r²SCAN predicts that the (112) surface plane of calcium gallium silicide (Ca2GaSi3) (Imm2) has a surface energy of 0.73 J/m2.
r²SCAN gives ScFe4Co3 intermetallic (P4/mmm) a density of 7.29 g/cm³, an energy above competing phases of 117 meV/atom, a cohesive energy of 4.72 eV/atom and a states at Fermi level of 0.22 per eV per atom.
r2SCAN+U gives potassium molybdenum oxide (K7Mo3O13) (Cmc21) a density of 2.48 g/cm³ and an energy above competing phases of 89 meV/atom.
r²SCAN predicts that yttrium platinum silicide (YPt5Si) (P4/mmm) has a shear modulus of 76 GPa and a Young's modulus of 204 GPa.
r2SCAN+rVV10 gives lithium tantalum selenide (Li3TaSe4) (I-42m) an energy of formation of -1.14 eV/atom.
HSE gives PbHg30Be8TcSe40 (P1) a computed band gap of 0.49 eV.
r2SCAN+rVV10 gives the (0001) surface plane of Cs2Au intermetallic (P63/mmc) a work function of 2.33 eV.
r²SCAN gives scandium nitride (Sc5N7) (P4/mmm) a net moment of 0.00 μB/atom.